First-principles data

zinc-blende gallium(III) antimonide [F-43m], Bi<sub>Ga</sub> / DD-RSH-CAM / r<sub>min</sub>(Bi–Sb), charge state q = +2: 2.86 Å / distance of the Bi atom from the lattice site, charge +2: 0.14 Å / r<sub>min</sub>(Bi–Sb), charge state q = +1: 2.89 Å / distance of the Bi atom from the lattice site, charge +1: 0.05 Å / r<sub>min</sub>(Bi–Sb), charge state q = 0: 2.95 Å / distance of the Bi atom from the lattice site, charge 0: 0.67 Å